Calculated properties

compound	space group	case	functional	remark	result
C18H8B2N4O4	P-1	at 2 GPa	HSEsol	doubtful	hole effective mass mh* harmonically averaged over directions 0.903 m₀
PTa	P-62m	-	SCAN	-	electronic DOS in a window of about ±0.2 eV centered on the Fermi energy 0.376 states/eV per atom
GeSi3C3	R3m	at 5 GPa	DFT-PBEsol	-	volume per atom 12 Å3/atom
Al2Ga4PSb5	P3m1	-	hybrid DFT (HSE06)	-	theoretical VBM–CBM gap 0.5 eV
B4Mg	Pnma	+2.4% biaxial strain in the (100) plane	M06-HF	-	theoretical smallest direct gap 4.551 eV
LaMnNP	P4/nmm	spins alternating (001) planes	TM	-	net spin moment 0.0 Bohr magnetons per atom
AuTaBr6	R-3	-	DFT (r2SCAN)	-	electron effective mass 0.80 m₀
BF2KMg2O3	R32	-	DFT-PBEsol	-	min. optical phonon freq. at Γ (imag. as negative) -39.73 1/cm; orientationally averaged electronic relative permittivity εr,∞ 2.023; long-wavelength refractive index n∞ averaged over polarisation directions 1.422; Δn (ne − no) -0.079
Pb3Se5Sn3Te	P4mm	-	PET-OMAD-S (machine-learned potential)	-	volume per atom 28 Å3/atom
Mg2Mn2S3Te	Cm	spins parallel	DFT (LDA)	-	max. atomic spin moment ms 4.538 Bohr magnetons
Hf4S10Zr	P-3m1	-	hybrid DFT (HSE06)	-	theoretical VBM–CBM gap 1.6 eV
ScBr2I	C2/m	+2.4% biaxial strain in the (001) plane, other dimensions held	r2SCAN+D3(BJ)	doubtful	electron effective mass 1.55 m₀